Simulation summary

Q: What does r²SCAN give for O5Tl4V [P3] (spin polarization neglected)?
A: The energy of formation is -1.41 eV per atom.

Task: estimate the r²SCAN result for lead difluoride (PbF2) [P4/nmm].
Answer: energy of formation -2.54 eV per atom
Measurements on PbF2 (orthorhombic, Pnma) find a formation enthalpy of -664 kJ/mol.

Q: What does r²SCAN give for EuPdPt2 [R-3m]?
A: The energy of formation is -0.83 eV per atom.

Task: estimate the r²SCAN result for ReRhSi2Sr [P4/nmm].
Answer: energy of formation -0.61 eV per atom

Q: What does r²SCAN give for CaO2 [C2/c]?
A: The energy of formation is -2.16 eV per atom.
In experiments on CaO2 (tetragonal, I4/mmm), the formation enthalpy is -2.28 eV/atom.

Task: estimate the r²SCAN+U result for ferrosoferric oxide (Fe3O4) [C2/c].
Answer: energy of formation -1.57 eV per atom
Experimentally, Fe3O4 (magnetite, Fd-3m) has a formation enthalpy of -1118 kJ/mol (298 K).

Q: What does r²SCAN give for Mg2MnN3 [Cmc21]?
A: The energy of formation is -0.72 eV per atom.

Q: What does PBE give for chalcopyrite CuSe2Tl?
A: The energy of formation is -0.23 eV per atom.
Experiment gives it a formation enthalpy of -97.2 kJ/mol, or -0.252 eV/atom (298 K, EMF).

Task: estimate the HSEsol result for CsI4In [I41/a].
Answer: energy of formation -1.00 eV per atom

Task: estimate the r²SCAN result for Ir6Mn6Re [I4/mmm].
Answer: energy of formation -0.41 eV per atom

Task: estimate the r²SCAN result for CaMgCo2O6 [C2/c].
Answer: energy of formation -1.87 eV per atom

Task: estimate the r²SCAN+U result for UN2 [Fm-3m] (no spin).
Answer: energy of formation -1.26 eV per atom

Q: What does PBE give for Ca2H5Ir [P4/nmm]?
A: The energy of formation is -0.62 eV per atom.

Q: What does PBE give for I2La2Te [P-3m1]?
A: The energy of formation is -1.52 eV per atom.

Q: What does r²SCAN+rVV10 give for potassium germanium tribromide (KGeBr3) [Cmc21]?
A: The energy of formation is -1.15 eV per atom.

Task: estimate the r²SCAN+U result for vanadia (V2O5) [R3].
Answer: energy of formation -2.23 eV per atom
In experiments on V2O5 (Pmmn), the formation enthalpy is -1551.3 kJ/mol (298 K).